gaseous GaH3(NCMe), name: (acetonitrile)trihydridogallium by ωB97M-V//ωB97X-D3(BJ) => N 2p share of the extra electron's orbital in the relaxed anion 36 %, C 2p share of the extra electron's orbital in the relaxed anion 34 %, C 2s share of the extra electron's orbital in the relaxed anion 12 %, H 1s share of the extra electron's orbital in the relaxed anion 8 %, share of the extra electron's orbital in the relaxed anion that lies outside the free atoms' occupied shells 11 %, root-mean-square radius of the extra electron's orbital in the relaxed anion 1.9 Å
gaseous SnCl(NH2)3, name: triamidochlorotin by ωB97M-V//ωB97X-D3(BJ) => N 2p share of the extra electron's orbital in the relaxed anion 26 %, Sn 5s share of the extra electron's orbital in the relaxed anion 26 %, Sn 5p share of the extra electron's orbital in the relaxed anion 26 %, Cl 3p share of the extra electron's orbital in the relaxed anion 14 %, share of the extra electron's orbital in the relaxed anion that lies outside the free atoms' occupied shells 5 %, root-mean-square radius of the extra electron's orbital in the relaxed anion 2.2 Å
gaseous Rh(CO)(NO), name: carbonyl(nitrosyl)rhodium by ωB97M-V//ωB97X-D3(BJ) (remark: spin-contaminated) => N 2p share of the extra electron's orbital in the relaxed anion 36 %, Rh 4d share of the extra electron's orbital in the relaxed anion 32 %, O 2p share of the extra electron's orbital in the relaxed anion 19 %, C 2p share of the extra electron's orbital in the relaxed anion 8 %, share of the extra electron's orbital in the relaxed anion that lies outside the free atoms' occupied shells 5 %, root-mean-square radius of the extra electron's orbital in the relaxed anion 1.9 Å
gaseous ZnMe2(NCMe), name: (acetonitrile)dimethylzinc by ωB97M-V//ωB97X-D3(BJ) (remark: the ion is at best metastable) => N 2p share of the extra electron's orbital in the relaxed anion 37 %, C 2p share of the extra electron's orbital in the relaxed anion 31 %, C 2s share of the extra electron's orbital in the relaxed anion 13 %, H 1s share of the extra electron's orbital in the relaxed anion 6 %, share of the extra electron's orbital in the relaxed anion that lies outside the free atoms' occupied shells 14 %, root-mean-square radius of the extra electron's orbital in the relaxed anion 1.9 Å
gaseous C2N2, name: cyanogen by ωB97M-V//ωB97X-D3(BJ) => N 2p share of the extra electron's orbital in the relaxed anion 60 %, C 2p share of the extra electron's orbital in the relaxed anion 30 %, C 2s share of the extra electron's orbital in the relaxed anion 6 %, root-mean-square radius of the extra electron's orbital in the relaxed anion 1.9 Å
gaseous CuCl(NCMe), name: (acetonitrile)chlorocopper by ωB97M-V//ωB97X-D3(BJ) => N 2p share of the extra electron's orbital in the relaxed anion 37 %, C 2p share of the extra electron's orbital in the relaxed anion 30 %, C 2s share of the extra electron's orbital in the relaxed anion 12 %, H 1s share of the extra electron's orbital in the relaxed anion 5 %, share of the extra electron's orbital in the relaxed anion that lies outside the free atoms' occupied shells 12 %, root-mean-square radius of the extra electron's orbital in the relaxed anion 2.0 Å
gaseous nacnac, name: the neutral radical of the N,N'-dimethyl-2,4-pentanediiminato ligand by ωB97M-V//ωB97X-D3(BJ) => N 2p share of the extra electron's orbital in the relaxed anion 48 %, C 2p share of the extra electron's orbital in the relaxed anion 46 %, H 1s share of the extra electron's orbital in the relaxed anion 5 %, root-mean-square radius of the extra electron's orbital in the relaxed anion 2.2 Å
gaseous Sn(NH2)3, name: triamidotin by ωB97M-V//ωB97X-D3(BJ) => N 2p share of the extra electron's orbital in the relaxed anion 39 %, Sn 5p share of the extra electron's orbital in the relaxed anion 31 %, Sn 5s share of the extra electron's orbital in the relaxed anion 23 %, root-mean-square radius of the extra electron's orbital in the relaxed anion 2.2 Å